ZnIr3Fe2 [P4/mmm]; PBEsol; polycrystalline shear wave velocity 2.845 km s⁻¹; θ_D from the mean sound velocity 403.6 K
YSc2GaN [P4/mmm]; r2SCAN; lattice parameter along the a axis 4.410 Å; lattice parameter c 4.691 Å
IrRuBaGe2(100) surface [I-4m2], d_slab = 8.5 Å; r2SCAN+SOC; VBM depth below vacuum 3.82 eV
RhCs2F4Cl2(100) surface [I4/mmm], d_slab = 10.4 Å; r2SCAN+D3(BJ)-ATM; VBM depth below vacuum 6.60 eV
ordered Hf0.5Ti1.5Pt3 [Amm2]; MACE-MPA-0 (machine-learned potential); average volume per atom 16.5 A^3/atom
Al3Cu2Ni2(11-20) surface [R3m], d_slab = 6.7 Å; PBEsol; electron work function 4.35 eV
CuAg2PTe4 [I-4], Au_Cu defect, 1 of 4 replaced; HSE06; calculated largest eigenvalue gap in the neighborhood of the Fermi level 0.598 eV; calculated HOMO-LUMO energy gap ΔE_HL 0.598 eV
Ga3PtSc2YGe2 [Amm2]; SevenNet-0 (machine-learned potential) (remark: without LO-TO splitting); highest-frequency Γ mode without LO–TO splitting 178 cm^-1